Calculations on HfSeTe (P2/m) (-1.2% uniaxial strain along [100]) with vdW-DF-cx yield an energy relative to the unstrained cell of 0.336 meV/atom and a uniaxial stress, positive in tension of -0.453 GPa.